First-principles data

1. low-density amorphous InGaZnO<sub>4</sub> (5.53 g/cm³), O atom (neighbours Ga at 1.90 Å (which has 4 O), Zn at 1.95 Å (5 O), In at 2.07 Å (4 O); 2.65 Å from the defect) at an O vacancy holding one H (charge +1; as H on metal; the missing O was bonded to 4 In; nearest metals In at 2.2 Å, In at 2.3 Å, In at 2.5 Å, In at 2.5 Å and Ga at 3.5 Å): LAK on r2SCAN geometries (remark: such values missed their lab check; a learned potential made the glass) ¹⁷O quadrupole coupling constant (C_Q) 4.05 MHz, quadrupolar asymmetry parameter η<sub>Q</sub> 0.44